| compound | space group | system | method | remark | result | observed |
|---|---|---|---|---|---|---|
| In4As3Se | I-42m | - | r2SCAN+rVV10 | - | elongation of the Wulff shape 1.08; equilibrium crystal shape (ECS) flatness 1; area fraction of the dominant facet family in the Wulff shape 33 %; weighted surface energy of the Wulff shape 0.46 J m⁻²; E_f of a 5 nm nanoparticle -0.222 eV/atom; sphericity (Wulff construction) 0.95 | - |
| strontium nickel ruthenium fluoride Sr7NiRu8F48 | P1 | - | HSE06 hybrid DFT | - | calculated band gap 2.28 eV | - |
| ordered CuGa0.5Al0.5Se2 | I-4 | - | r2SCAN meta-GGA | - | calculated band gap 0.97 eV | CuGa0.5Al0.5Se2 (alloy): band gap 2.21 eV (single crystal, 10 K, from A exciton series, wavelength-modulated reflectivity) |
| (0001)-oriented intermetallic Nb8Rh surface | R-3 | - | r2SCAN meta-GGA | - | surface energy 2.55 J m⁻² | - |
| (110)-oriented intermetallic MnCoAl2 surface | P4/mmm | - | r2SCAN meta-GGA | - | adsorption energy of the undissociated N2 molecule with the r²SCAN meta-GGA -0.24 eV | - |
| DyRh3B | Pm-3m | - | r2SCAN meta-GGA | - | E_f -0.86 eV/atom | - |
| intermetallic SrAl4 | I4/mmm | - | r2SCAN meta-GGA | - | volumetric mass density 2.93 g/cm3; energy above the convex hull of competing phases -68 meV per atom; cohesion energy 3.50 eV/atom; DOS at EF 0.25 per eV per atom | density 2.948 g/cm³ (X-ray density) |
| (40-1)-oriented Sc6CN2 surface | C2/m | - | r2SCAN meta-GGA | - | surface energy 1.52 J m⁻² | - |
| copper gallium telluride Cu2GaTe3 | Cc | - | r2SCAN+rVV10 | with most of the surface rearranged | elongation of the Wulff shape 1.05; equilibrium crystal shape (ECS) flatness 1.023; area fraction of the dominant facet family in the Wulff shape 21 %; weighted surface energy of the Wulff shape 0.57 J m⁻²; E_f of a 5 nm nanoparticle -0.124 eV/atom; sphericity (Wulff construction) 0.96 | - |
| HfBe2 | P6/mmm | (0001) surface | r2SCAN meta-GGA | - | surface energy 2.49 J m⁻² | - |
| Bi3SbTe6 | P21/m | - | r2SCAN+D4 | - | interlayer sliding barrier 21.46 meV Å⁻²; energy barrier for interlayer sliding at the more resistant gap if two exist 21.46 meV Å⁻² | - |
| Dy5Si2BO13 | Pm | - | HSE06 hybrid DFT | 4f levels left out | calculated band gap 6.26 eV | - |
| cesium tin selenide Cs2SnSe3 | C2/m | - | r2SCAN meta-GGA | - | electronic dielectric permittivity εel (r2SCAN meta-GGA) 4.01 | - |
| Sn(SCN)F | Pnma | - | rev-vdW-DF2 | - | calculated smallest direct band-gap energy Eg,dir 3.00 eV; calculated band-gap energy (incl. SOC) 2.71 eV | - |
| manganese tin oxide MnSn2O6 | P42/mnm | - | r2SCAN meta-GGA | - | volumetric mass density 6.45 g/cm3; energy above the convex hull of competing phases 44 meV per atom; cohesion energy 4.85 eV/atom | - |
| Pt2Ga3 | P-3m1 | - | r2SCAN meta-GGA | - | B0 152 GPa | - |
| intermetallic SrMg9Pt2 | I41/amd | - | r2SCAN meta-GGA | - | surface energy of the most stable facet and termination 0.67 J m⁻² | - |
| Lu4AsS3 | I4/mmm | - | r2SCAN+rVV10 | - | E_f -2.04 eV/atom | - |
| yttrium aluminum selenide Y4AlSe3 | Pm-3m | - | r2SCAN+rVV10 | - | volume per atom 24.5 Å3/atom | - |
| (110)-oriented intermetallic Hf5Ru3 surface | P4/mmm | - | r2SCAN meta-GGA | - | E_vac − EF 4.19 eV | - |
| antifluorite dirubidium sulfide | Fm-3m | - | evGW0 from r2SCAN | - | lowest direct quasiparticle bandgap at the evGW₀ level 4.54 eV | - |
| ordered ZnTe0.75Se0.25 | P-43m | C(i) center | r2SCAN+rVV10 | - | binding energy of a single interstitial C atom -4.93 eV; effective volume of one added carbon atom 15.8 Å³; change in total magnetic moment of the cell on adding one C atom 2 Bohr magnetons | - |
| platinum tin silicide Pt5SnSi | P4/mmm | (111)-oriented surface | r2SCAN meta-GGA | - | E_vac − EF 5.00 eV | - |
| titanium zinc nitride Ti2ZnN | Cmcm | - | the RPA on formation and cohesion (on r2SCAN's orbitals) | from hcp Ti | random-phase-approximation (RPA) formation energy -1.05 eV/atom | - |
| Na2ZnSi2O6 | Fdd2 | - | HSE06 hybrid DFT | - | calculated band gap 5.89 eV | - |
| titanium vanadium nitride TiV3N4 | Pm-3m | - | r2SCAN meta-GGA | - | largest atomic magnetic moment 1.34 Bohr magnetons; magnetization 0.00 T; abs((N_↑ − N_↓)/(N_↑ + N_↓)) at EF 0.00 %; min(E_non-FM) − EFM -181 meV per magnetic atom | - |
| lanthanum sesquioxide | R-3 | - | r2SCAN meta-GGA | - | volumetric mass density 5.86 g/cm3; cohesion energy 6.93 eV/atom | La2O3 (P-3m1): density 6.58 g/cm³, cohesive energy 6.98 eV per atom (atomization enthalpy at 298 K, from measured heats, thermochemical cycle) |
| (100)-oriented Li5GeAs3 surface | C2/c | - | the study of adsorption in HSE06+D4 (starting from r2SCAN's structures) | - | E_ads(S) from HSE06+D4 -0.59 eV | - |
| titanium tin oxide Ti3Sn2O10 | Cmm2 | - | HSE06 hybrid DFT | - | calculated band gap 3.46 eV | - |
| (20-25)-oriented antimony(III) azide surface | R-3 | - | r2SCAN+rVV10 | - | surface energy 0.20 J m⁻² | - |
| ThTi2O6 | C2/c | (111) surface | the study of adsorption in HSE06 (starting from r2SCAN's structures) | - | OH adsorption energy (HSE06) 1.87 eV | - |
| spinel magnesium gallium oxide | Fd-3m | - | HSE06 hybrid DFT | - | Nv*K* (electrons, HSE06) 1; HSE06 conduction-band effective mass in the light-mass direction 0.31 mₑ; maximum eigenvalue of the electron effective mass tensor at the HSE06 level 0.31 mₑ; minimum same-k energy spacing from the lowest conduction band to the next near the conduction band minimum in HSE06 2.88 eV; assured n-type complexity factor calculated with the HSE06 hybrid functional 1; assured electron DOS mass mde calculated with the HSE06 hybrid functional 0.31 mₑ | - |